Compound & System & Method & Remark & Theoretical VBM–CBM gap (counting any defect levels) [eV] \\
\hline
rock salt AlN with Mg on 37.5% of the cation sites and Mo on 12.5% of the cation sites & stress-free, one quasi-random Al24Mg18Mo6N48 cell & HSE06 on r2SCAN+rVV10 geometries & this method missed its lab check & 1.43 \\